First-principles data

| Crystal | Case | Theory | Remark | Core-level N 1s binding energy (from the vacuum level of the adsorbate-free surface, calibrated to one measured line) [eV] |
|---|---|---|---|---|
| a-SiO2 (4.1 OH/nm²) | N atom (in C6H16NSi; bonded to 2 C and Si; accepting an H bond from O) of reacted SiH3(NiPr2) (split into C6H16NSi (on O) and H (on Si)), coverage 0.69 per nm² | r2SCAN ΔSCF on r2SCAN+rVV10 geometries | its lab check passed, but had no case like this; one small patch, and a learned potential made the glass; the surface is metastable, as it has a lower form; other products may be lower | 404.29 |